Computed values

| compound | space group | case | functional | result |
|---|---|---|---|---|
| CdLa2Si2Zn | Imm2 | 1/1 SL | PET-MAD-S 1.6 (machine-learned potential) | ΔHf -0.64 eV per atom |
| FeMnP4W2 | P-6m2 | 2/2 SL | PBEsol+DMFT | largest long-lived d-shell local moment in the paramagnetic state 1.414 μ_B; largest instantaneous d-shell magnetic moment 2.284 μ_B; mass enhancement factor 2.401 |